First-principles data

HSE06 gives CoAg7 (space group Fm-3m) (remark: not the ground state) a V/N of 17.2 Å^3/atom.

PET-OMat-S (machine-learned potential) gives tetragonal RuRh2Al3 (space group P4/mmm) a V/N of 13.5 Å^3/atom.

r²SCAN gives Li2HgSiSe4 (space group I-42m) a V/N of 24.0 Å^3/atom.

TM gives tetragonal VRuCu2 (space group P4/mmm) (remark: doubtful) a V/N of 12.4 Å^3/atom.